First-principles data

We ran PBEsol on Sn3BiTe4 (10-10) in No. 166 (5.3-Å-thick slab) and found that its surface energy is 0.2 J/m2.